PBE gives the (10-10) surface plane of rubidium hexafluorostannate(IV) in P-3m1, No. 164 (t_film = 16.1 Å) an ionization potential of 7.39 eV.
PBEsol predicts that a face-centered cubic cobalt metal(110) slab (t_film = 7.5 Å) has a magnetic moment of 1.70 μB/atom.
PET-OMAD-S (machine-learned potential) gives CsRbPtCl3Br3 in R3m an elastic constant C44 of 5.07 GPa and a highest zone-centre vibration of the computed cell of 317.8 cm⁻¹.
HSE06 gives an ordered Hg0.5Zn0.5S(10-10) slab in P6_3mc, No. 186 (t_film = 6.8 Å) a theoretical smallest direct gap of 1.936 eV.
PBEsol predicts that a LiCuClBr(11-20) slab in P3m1, No. 156 (t_film = 7.8 Å) has a mean distance to the nearest neighbour of 2.296 Å, a distance between the film's outermost nuclei of 6.319 Å and a shortest distance between two atoms of 2.220 Å.
PBEsol+D3 predicts that an Al-for-Si substitution in β-cristobalite silicon(IV) oxide in I-42d, No. 122 (biaxial ε_∥ = +1% on (001), doping level 1/8) has a substitution energy of 2.49 eV.
PBE predicts that a wurtzite magnesium telluride(10-10) slab in P6_3mc, No. 186 (t_film = 4.0 Å) has a mean distance to the nearest neighbour of 2.740 Å, a distance between the film's outermost nuclei of 1.971 Å and a shortest distance between two atoms of 2.740 Å.
LDA gives a CsCl-type AlFe(110) slab (t_film = 4.0 Å) a density of states within about 0.2 eV of the Fermi level of 1.085 states/eV per atom, a spin polarisation near the Fermi level of -55.24 % and a largest spin moment on one atom of 1.906 μB.
PBE gives NiAgCu2 in P-3m1, No. 164 a lattice constant a of 2.671 Å, a lattice constant c of 8.565 Å, a density of 9.214 g/cm³, a mean distance to the nearest neighbour of 2.547 Å and a shortest distance between two atoms of 2.506 Å.
HSEsol gives a CuTlSe2(110) slab in I-42d, No. 122 (t_film = 6.2 Å) an ionization potential of 5.57 eV.
HSE06 gives a slab model of the (110) surface of aluminium arsenide (thickness t ≈ 14 Å) a theoretical smallest direct gap of 2.084 eV.
rev-vdW-DF2 predicts that ordered GeSe0.25S0.75 in Pm, No. 6 has a hole mass (harmonic mean over directions) of 0.471 m_e and an energy of mixing from GeSe and GeS in the Pnma structure of 5.118 meV/atom.
r2SCAN gives a L12 Pt3Mn(111) slab in Pm-3m, No. 221 (t_film = 4.5 Å) a theoretical band gap of 0.00 eV.
PBE predicts that a S-for-Br substitution in LaSeBr in Pnma, No. 62 (dopant: S, 25%) (remark: doubtful: the result may have an error that comes from the set-up or the analysis) has a mean distance from the doped site to its 12 nearest neighbours of 3.424 Å.
PBE predicts that CsCl-type CoFe has a magnetic moment of 2.26 μB/atom. Experiment gives it a saturation moment per atom of 2.4 μB (nearly complete atomic order).
LDA gives a NaCl-type thorium monosulphide(110) slab (t_film = 4.0 Å) a work function of 3.27 eV. Experimentally, ThS (Fm-3m) has a work function of 3.4 eV (Richardson value, A = 100 A/cm2K2, thermionic emission).